Calculated properties

With WC, we obtain for the (100) surface of BaNi3P2 (space group C2/m) (13.2 Å film) a theoretical bandgap energy of 0.00 eV.
With DFT (r2SCAN), we obtain for the (110) ScMg4Ca3 surface (space group P4/mmm) (8.0 Å thick film) a theoretical bandgap energy of 0.00 eV.
With r2SCAN+SOC, we obtain for the (110) Sn2Ag4Ba3 surface (space group C2/m) (8.9 Å thick film) a theoretical bandgap energy of 0.00 eV.
Calculations on RbBrF (space group I4/mmm) with hybrid DFT (HSE06) yield a theoretical bandgap energy of 3.66 eV.
With HISS, we obtain for the (010) Ni3Sb2As2 surface (space group P2_1/c) (9.5 Å thick film) a theoretical bandgap energy of 0.00 eV.
With HSE12s, we obtain for Al2Co3Ni (space group P4/mmm) (remark: doubtful: the cell isn't fully relaxed) a theoretical bandgap energy of 0.00 eV.
Calculations on ordered ZnTe0.75S0.25 (space group P-43m) with DFT (PBEsol) yield a theoretical bandgap energy of 1.02 eV.
Calculations on the (110) HgRbF2Br surface (space group P2_1/m) (11.7 Å thick film) with HISS yield a theoretical bandgap energy of 4.54 eV.
Calculations on the (100) surface of CrB (space group Cmcm) (5.8 Å film) with hybrid DFT (HSE06) yield a theoretical bandgap energy of 0.00 eV. As measured, bulk CrB (orthorhombic, Bf type, Cmcm) has a band gap of 0 eV (metallic, no gap).
With WC, we obtain for the (10-10) surface of Zr3PtPd2Al3 (space group P-62m) (11.9 Å film) a theoretical bandgap energy of 0.00 eV.
With optB88-vdW, we obtain for C54 TiGe2 (space group Fddd) a theoretical bandgap energy of 0.00 eV. In the lab, it shows a band gap of 0 eV (metallic, no gap).
Calculations on CuSnSb (space group P3m1) with rVV10 yield a theoretical bandgap energy of 0.00 eV.
With hybrid DFT (HSE06), we obtain for the (001) In2AuBa8 surface (space group C2/m) (15.1 Å thick film) a theoretical bandgap energy of 0.00 eV.
With hybrid DFT (HSE06), we obtain for the (110) surface of RuH (space group Fm-3m) (8.4 Å film) a theoretical bandgap energy of 0.00 eV.
Calculations on Ga2In2B4As5P3 (space group P1) with DFT (PBEsol) yield a theoretical bandgap energy of 0.16 eV.
With r2SCAN+D3(BJ), we obtain for a sheet of Co2AsTe2 (space group P63/mmc) (4 layers) a theoretical bandgap energy of 0.00 eV.
Calculations on RuPS (space group P2_1/c) with hybrid DFT (HSE06) yield a theoretical bandgap energy of 1.31 eV.
Calculations on the (110) surface of HfZr2NbN4 (space group P4/mmm) (11.2 Å film) with hybrid DFT (HSE06) yield a theoretical bandgap energy of 0.00 eV.
Calculations on the (11-20) hcp Sn surface (space group P6_3/mmc) (8.4 Å thick film) with DFT (PBEsol) yield a theoretical bandgap energy of 0.00 eV. Experimentally, bulk Sn (α (gray tin)) has a band gap of 0.0 eV.
Calculations on CuV2O6 (space group P-1) with DFT (PBEsol) (remark: doubtful) yield a theoretical bandgap energy of 0.51 eV.
With hybrid DFT (HSE06), we obtain for a (0001) film of Sn3Cu2 (about 13 Å thick, with antimony in place of the outermost tin) a theoretical bandgap energy of 0.00 eV.
With hybrid DFT (HSE06), we obtain for AlAgYLa (space group F-43m) a theoretical bandgap energy of 0.00 eV.
Calculations on In3ScY2Se6 (space group C2/m) with MS1 yield a theoretical bandgap energy of 0.78 eV.
With PBEsol+DMFT, we obtain for the (10-11) Mn3Sb2 surface (space group R-3m) (4.5 Å thick film) a theoretical bandgap energy of 0.00 eV.
Calculations on the (010) Ni3Pt2Co surface (space group Cm) (6.6 Å thick film) with HISS yield a theoretical bandgap energy of 0.00 eV.
With r2SCAN+SOC, we obtain for Zn2Ca2Sr (space group I4/mmm) a theoretical bandgap energy of 0.00 eV.
Calculations on GaAuCa2 (space group Amm2) with TM yield a theoretical bandgap energy of 0.00 eV.
Calculations on the (10-10) surface of CrFe3Sb4 (space group P-3m1) (6.8 Å film) with DFT (PBEsol) yield a theoretical bandgap energy of 0.00 eV.
With rVV10, we obtain for a sheet of TaHfSe (space group P4/nmm) (number of layers: 1) a theoretical bandgap energy of 0.00 eV.
With BLYP, we obtain for a (101) film of CoNb2 (about 10 Å thick, with nickel in place of the outermost cobalt) a theoretical bandgap energy of 0.00 eV.
Calculations on the (100) Ga2HfY2 surface (space group P4/mbm) (7.3 Å thick film) with hybrid DFT (HSE06) yield a theoretical bandgap energy of 0.00 eV.
With hybrid DFT (HSE06), we obtain for CdZnGe2N4 (space group Pc) a theoretical bandgap energy of 2.80 eV.